{"formula": "B2H6 adsorbate on non-crystalline HfO2 with an areal density of 6.7 OH groups per nm²", "case": "coverage 0.84 per nm², intact", "xc": "r2SCAN+rVV10", "remark": "one small patch, and a learned potential made the glass", "shortest nonbonded H···Hf distance between adsorbate H and surface Hf [angstrom]": 2.85, "largest B-H bond length change, adsorbed minus free molecule [angstrom]": 0.006}